Simulation summary

Calculations on a Ga atom (bonded to 4 O; 3.42 Å from the defect) at interstitial H (charge +1; as a hydroxyl; nearest metals Ga at 2.5 Å, Ga at 2.5 Å, Ga at 2.8 Å, Zn at 3.1 Å and Zn at 3.3 Å) in a-Ga-Zn-O (cation ratio Ga:Zn = 5:1) with r2SCAN (remark: not checked against measurements; a learned potential made the glass; without the cell's charged background, about 0.2 eV higher per unit of positive charge; with the core hole its sign may differ) yield a Ga 1s binding energy shift without final-state effects, relative to the Ga average in the defect-free film of 0.16 eV and a Ga 1s binding energy shift in the initial-state approximation, relative to the same atom without the defect of 0.10 eV.